Calculated properties

When the reaction Ta-O + NH3 → Ta-NH2 + H-O of one molecule with one Ta-O bond in amorphous Ta2O5 (mean over 3 typical bonds) is calculated with r2SCAN+rVV10 (remark: this method missed its lab check on reaction energies; a learned potential made the glass; the search is unsure in glasses with a metal; at some sites the attacked bond doesn't fully break), the net reaction energy E_rxn (reference: molecule in vacuum and empty glass matrix, negative values favorable) is 1.10 eV. We ran r2SCAN+rVV10 on the reaction OH* + BuCCH → C6H9* + H2O (BuCCH = 1-hexyne) on amorphous Al2O3 with 7.2 OH per nm² (1.11 nm² cell) (remark: not checked against measurements; one patch of a glass that a learned potential made; the slab has a lower form) and found that its reaction energy to the adsorbed products, relative to the separated reactants is 0.11 eV, its reaction energy to the fully separated products, referenced to the separated reactants is 1.27 eV, its reaction energy including product desorption, relative to the separated reactants, with the surface annealed is 1.01 eV and its desorption energy of the gaseous by-product is 1.16 eV. When the reaction Ti(N(CH3)2)3(Cp)* → Ti(cyclo[CCHCHCHCH])(N(CH3)2)3* + H* on Si-terminated C54-TiSi2(111) is calculated with RPBE//rev-vdW-DF2 (remark: this method puts whole depositions too far uphill; the surface itself rearranges), the reaction energy relative to isolated adsorbed species, without coadsorbate interactions is 0.40 eV. When the reaction OH* + toluidine → C7H8N* + H2O (toluidine = p-toluidine) on amorphous SiO2 surface bearing 4.1 OH groups per nm² (A = 1.45 nm² per cell) is calculated with ωB97M-V//r2SCAN+rVV10 (remark: not checked against measurements; one patch of a glass that a learned potential made; the slab has a lower form), the reaction energy to the adsorbed products, relative to the separated reactants is -0.52 eV, the reaction energy to the fully separated products, referenced to the separated reactants is -0.03 eV and the desorption energy of the gaseous by-product is 0.49 eV. We ran r2SCAN+rVV10 on the reaction C2H5S* → C2H5* + S* at a full inhibitor layer of ethanethiol (bound by EtSH → C2H5S* + ½ H2; 5.9 per nm²) on Mo(110) (clean surface) (A = 1.54 nm² per cell) (remark: this method missed its lab check on layers' densities and losses; the products may lie far above their lowest places) and found that its ΔE_rxn to the adsorbed products is 0.12 eV. When AlH2* dissociation to AlH* + H* at the (111) surface of rhodium is calculated with RPBE//rev-vdW-DF2 (remark: this method puts whole depositions too far uphill; a bond is so stretched that an adsorbate may be little more than its pieces), the reaction energy relative to isolated adsorbed species, without coadsorbate interactions is -0.03 eV. When the reaction O-H* + Ru(EtCp)(NC4H4) → O-Ru(NC4H4)* + EtCpH (Ru(EtCp)(NC4H4) = (ethylcyclopentadienyl)(pyrrolyl)ruthenium) on hydroxylated monoclinic ZrO2(-111), with 4.5 bridging OH per nm² (1.33 nm² cell) is calculated with HSE06-D3(BJ)//r2SCAN+rVV10 (remark: not checked against measurements), the reaction energy to the adsorbed products, relative to the separated reactants is 0.11 eV, the reaction energy to the fully separated products, referenced to the separated reactants is 1.71 eV, the reaction energy including product desorption, relative to the separated reactants, with the surface annealed is 1.03 eV and the desorption energy of the gaseous by-product is 1.60 eV. When the reaction Si-H + NH3 → Si-NH2 + H2 of one molecule with one Si-H bond in SiN:H (amorphous, H content 20 at.%, model Si44N62H26) (cleavage of one typical 1.46 Å bond between the attacked Si (bonded to 1 H, 3 N) and H (bonded to 1 Si)) is calculated with PBE0-D3(BJ) on r2SCAN+rVV10 geometries (remark: the same calculation in r2SCAN+rVV10 missed its lab check on reaction energies; the glass is a bond-switching model), the reaction energy (relative to the gas-phase molecule and pristine glass, by-product in the gas phase, negative if exothermic) is -0.39 eV. We ran rev-vdW-DF2 on CH3CHCH2* → CH3CHCH* + H* on the Mo/Si-terminated (110) surface of tetragonal MoSi2 (remark: not checked against measurements) and found that its reaction energy relative to isolated adsorbed species, without coadsorbate interactions is 0.21 eV. When loss of one I atom from adsorbed AlFI to the surface, forming AlF* and I*, on Al-terminated Al3Ti(110) is calculated with rev-vdW-DF2 (remark: this method puts whole depositions too far uphill), the reaction energy relative to isolated adsorbed species, without coadsorbate interactions is 0.29 eV. We ran rev-vdW-DF2//r2SCAN+rVV10 on the reaction [C7H5O]* + HfCp(NMe2)3 → NMe2* + [C7H5O]Hf(C5H5)(NMe2)2* (HfCp(NMe2)3 = (cyclopentadienyl)tris(dimethylamido)hafnium) at a full inhibitor layer of benzaldehyde (bound by benzaldehyde → C7H5O* + ½ H2; 2.5 per nm²), less one molecule per cell, on bare Ru(0001) (1.57 nm² cell) (remark: not checked against measurements) and found that its reaction energy to the adsorbed products, relative to the separated reactants is -1.12 eV. When the dissociation of adsorbed Ni(CH3C(O)CC(CH3)O) into adsorbed Ni and adsorbed CH3C(O)CC(CH3)O on Al/Ni-terminated NiAl(110) is calculated with r2SCAN+rVV10//rev-vdW-DF2 (remark: this method puts whole depositions too far uphill), the reaction energy relative to isolated adsorbed species, without coadsorbate interactions is 0.36 eV. When the reaction SiH4* + Cl* → SiH3* + HCl* on Si-terminated TaSi2(10-12) is calculated with rev-vdW-DF2 (remark: not checked against measurements), the reaction energy relative to isolated adsorbed species, without coadsorbate interactions is 1.03 eV. When N2* → 2 N* on Ir(211) is calculated with optB88-vdW//rev-vdW-DF2 (remark: not checked against measurements), the reaction energy relative to isolated adsorbed species, without coadsorbate interactions is -0.25 eV. We ran rev-vdW-DF2 on the reaction C2H2* → CHC* + H* on Ni-terminated δ-Ni2Si(100) (axes b < a < c) (remark: not checked against measurements) and found that its reaction energy relative to isolated adsorbed species, without coadsorbate interactions is 0.55 eV. We ran optB88-vdW//rev-vdW-DF2 on HCl* + O* → OH* + Cl* on an Al-terminated RuAl(100) slab (remark: not checked against measurements) and found that its reaction energy relative to isolated adsorbed species, without coadsorbate interactions is -1.90 eV.